We ran mBEEF on Mg2Sc2Co (space group I4/mmm) and found that its magnetization M is 0.2 μB/atom. We ran HLE17 on the (100) surface of KSmPdO3 (space group C2/m) (6.3 Å film) and found that its magnetization M is 0.8 μB/atom.